First-principles data

Compound, Space group, System, Functional, Remark, Result
Rb2SeBr2Cl4, I4/mmm, -, r²SCAN+rVV10, -, electron band mass 0.48 m_0
KNa4CuO2Te, "P4/mmm, #123", -, r2SCAN, -, shortest Cu–O distance 1.78 angstrom; shortest Na–O distance 2.40 angstrom; shortest K–O distance 2.62 angstrom; shortest Na–Te distance 3.33 angstrom
FeTeSe, "Pmn21, #31", -, r2SCAN, -, Fe 3d PDOS per atom integrated over occupied states 6.5; mean energy of the filled iron 3d states measured from the Fermi level -3.17 eV; Te 5s PDOS per atom integrated over occupied states 1.9; mean energy of the filled tellurium 5s states measured from the Fermi level -11.75 eV; Te 5p PDOS per atom integrated over occupied states 4.3; mean energy of the filled tellurium 5p states measured from the Fermi level -3.57 eV
Zr8C4O3, C2/m, -, r2SCAN, -, shortest Zr–C distance 2.24 angstrom; shortest Zr–O distance 2.32 angstrom
Na3CrNp2S6, "C2/m, #12", -, r2SCAN, -, Cr-projected spin moment magnitude from a calculation with spin-orbit coupling 3.10 μB; Np-projected spin moment magnitude from a calculation with spin-orbit coupling 3.42 μB; net μ_spin (SOC) 10.75 μB per formula unit
ZnGaSn2, P4/mmm, -, r2SCAN, -, hyperbolic bandwidth 0.00 eV; interband ε_2 averaged over 800–2500 nm 62
MgMn6Nb4O18, "P3, #143", -, HSE06, -, maximum magnitude of the atomic-sphere moment μ(Mn) 4.22 μB
Tl3Tm2SbS6, "C2/m, #12", -, HSE06, 4f levels left out, calculated smallest valence-to-conduction band separation at the same k-point 1.74 eV; calculated band-gap energy (incl. SOC) 1.25 eV; calculated direct band gap with SOC 1.63 eV
YPt2In7, "I4/mmm, #139", -, r2SCAN, -, spectral position of the reflectivity minimum 630 nm; R_min at the reflectivity dip 60 %
YNi3B2, "P6/mmm, #191", -, r2SCAN, -, calculated VBM–CBM gap 0.00 eV
Y5Ru3Ga2, "I213, #199", 99Ru Mössbauer spectrum, r2SCAN, -, Ru isomer shift relative to Ru metal 0.04 mm/s; e²qQ for Ru -1.15 mm/s; principal component of the electric field gradient at the ruthenium site -14.9 ×10²¹ V/m²; ruthenium electric field gradient (EFG) asymmetry parameter 0.90
YInTe2, "Amm2, #38", -, HSE06, -, calculated smallest valence-to-conduction band separation at the same k-point 0.41 eV; calculated band-gap energy (incl. SOC) 0.24 eV; calculated direct band gap with SOC 0.27 eV
HfMn4Pt15, P4/mmm, -, r2SCAN, -, shortest Mn–Pt distance 2.75 angstrom; shortest Pt–Pt bond length 2.76 angstrom; shortest Hf–Pt distance 2.78 angstrom
Y2Ni4AgGe3, "P-4m2, #115", -, r2SCAN, -, Ge 4s PDOS per atom integrated over occupied states 1.4; mean energy of the filled germanium 4s states measured from the Fermi level -9.23 eV; Ge 4p PDOS per atom integrated over occupied states 3.2; mean energy of the filled germanium 4p states measured from the Fermi level -3.40 eV
Co4InSn6, "I-42m, #121", -, r2SCAN, -, avg. Bader vol. (Co) 13.9 Å3; avg. Bader vol. (In) 21.4 Å3; avg. Bader vol. (Sn) 21.5 Å3
PaReAl2, "P21/m, #11", -, r2SCAN, -, CIELAB lightness 79; a* (CIELAB colour) -2; colour coordinate b* 3; C* (CIELAB color) 3